First-principles data

[transition-state theory on optB88-vdW//r2SCAN+rVV10] bare (0001) face of ruthenium, reaction Hf(NEtMe)4 → Hf(NEtMe)3* + NEtMe* (Hf(NEtMe)4 = tetrakis(ethylmethylamido)hafnium) at a full inhibitor layer of butanal (bound by butanal → C4H7O* + ½ H2; 3.8 per nm²), surface cell area 1.57 nm², p = 10 Pa (remark: not checked against measurements; from a constrained structure, not a true saddle; the final products' energy is unknown; the inhibitors move aside, over an unknown barrier; with estimated vibrations): log10 of the net turnover frequency in s⁻¹ at 150 °C, neglecting competing reactions = -25.0, log10 of the net turnover frequency in s⁻¹ at 250 °C, neglecting competing reactions = -21.6, log10 of the net turnover frequency in s⁻¹ at 350 °C, neglecting competing reactions = -19.2
[transition-state theory on optB88-vdW//r2SCAN+rVV10] bare (110) face of tungsten, reaction MoCl5 → MoCl4* + Cl* at a full inhibitor layer of trimethoxy(propyl)silane (bound by Si(nPr)(OMe)3 → SiC5H13O2* + CH2O* + ½ H2; 2.0 per nm²), less one molecule per cell,, surface cell area 1.48 nm², p = 10 Pa (remark: not checked against measurements; from a constrained structure, not a true saddle; its electronic state is in doubt; other bonds change too; the product can fall back, so it assumes a further step that takes 1 s; the reference layer relaxed to a lower form; with estimated vibrations): log10 of the net turnover frequency in s⁻¹ at 250 °C, neglecting competing reactions = -0.3, log10 of the net turnover frequency in s⁻¹ at 400 °C, neglecting competing reactions = 0.0, log10 of the net turnover frequency in s⁻¹ at 550 °C, neglecting competing reactions = 0.2
[transition-state theory on rev-vdW-DF2//r2SCAN+rVV10] amorphous Si3N4 with surface densities of 4.3 NH2 and 4.3 NH per nm², reaction N-H* + HfCp2Cl2 → N-Hf(C5H5)2Cl* + HCl (HfCp2Cl2 = dichlorobis(cyclopentadienyl)hafnium) at a full inhibitor layer of acetylacetone (enol) (bound by Hacac + NH2* → C5H7O2* + NH3; 3.4 per nm²), surface cell area 1.16 nm², p = 10 Pa (remark: not checked against measurements; from a constrained structure, not a true saddle; its edge-sharing tetrahedra may be unusually reactive; one patch of a glass that a learned potential made; the final products' energy is unknown; the slab has a lower form; with estimated vibrations): log10 of the net turnover frequency in s⁻¹ at 150 °C, neglecting competing reactions = -100.9, log10 of the net turnover frequency in s⁻¹ at 250 °C, neglecting competing reactions = -82.1, log10 of the net turnover frequency in s⁻¹ at 350 °C, neglecting competing reactions = -69.3
[transition-state theory on r2SCAN+rVV10] a-Al2O3 with a surface OH coverage of 7.2 per nm², reaction [C2H5O]* + Mo(CO)6 → [C2H5O]Mo(CO)5* + CO at a full inhibitor layer of ethanol (bound by EtOH + OH* → C2H5O* + H2O; 5.4 per nm²), surface cell area 1.11 nm², p = 10 Pa (remark: not checked against measurements; one patch of a glass that a learned potential made; the slab has a lower form; with estimated vibrations): log10 of the net turnover frequency in s⁻¹ at 150 °C, neglecting competing reactions = -15.2, log10 of the net turnover frequency in s⁻¹ at 250 °C, neglecting competing reactions = -12.3, log10 of the net turnover frequency in s⁻¹ at 350 °C, neglecting competing reactions = -10.4